First-principles data

Within r2SCAN, Si on the Mo site at the (114)[1-10] symmetric tilt grain boundary in C11b MoSi2 (substituting for Mo on the boundary plane, one antisite atom per 0.81 nm²) (remark: not checked against measurements) is found to have a bulk-to-segregation-site energy difference for the solute, substitutional in bulk MoSi2 as reference (negative = exothermic segregation) of -2.29 eV.